{"formula": "Ru5Si3", "sg": "Pbam, no. 55", "case": "cobalt atom occupying a ruthenium lattice site (Co_{Ru}) (next to 7 Ru and 6 Si), substitution level 1/20", "xc": "GGA-PBEsol", "electronic density of states near the Fermi level (within about 0.4 eV) [states/eV per atom]": 0.760}
{"formula": "AlB2-type ScZn2", "case": "neutral zinc antisite on the scandium site (Zn_{Sc}), scandium-rich, 36 atoms/cell", "xc": "HSE06 hybrid DFT", "remark": "doubtful: it includes the strain energy of another functional's geometry", "energy of formation [eV]": 1.87}
{"formula": "CuAlSeTe", "sg": "Cc, no. 9", "case": "(010)-oriented surface, 16.3 Å thick", "xc": "HISS", "E_vac − E_VBM [eV]": 6.13}
{"formula": "CoPtNi2", "sg": "I-4m2, no. 119", "xc": "EAM (force field)", "elastic stiffness c44 [GPa]": 97.01, "Poisson's ratio (Voigt–Reuss–Hill average)": 0.358, "isotropic aggregate VP [km/s]": 4.630, "transverse elastic wave velocity in the polycrystal [km/s]": 2.175, "ΘD (elastic) [K]": 321.9}
{"formula": "In3AlAs4", "sg": "Pm, no. 6", "case": "cadmium atom occupying an aluminum lattice site (Cd_{Al}) (site 1 of 2), substitution level 1/4", "xc": "HISS", "remark": "doubtful", "computed largest Eg near the Fermi energy [eV]": 0.833, "total spin magnetic moment of the cell [μ_B]": 1}
{"formula": "Mg2AgInS4", "sg": "Cm, no. 8", "xc": "WC", "computed band gap Eg [eV]": 0.57}
{"formula": "MgAl2SeS3", "sg": "Cm, no. 8", "xc": "SCAN", "remark": "doubtful", "hole effective mass (harmonic mean over directions) [m₀]": 1.148}
{"formula": "Zr2VC", "sg": "P63/mmc, no. 194", "case": "(11-20)-oriented surface, 8.0 Å thick", "xc": "r2SCAN meta-GGA", "remark": "doubtful", "electronic density of states near the Fermi level (within about 0.2 eV) [states/eV per atom]": 0.641, "spin polarisation near the Fermi level [%]": 11.94}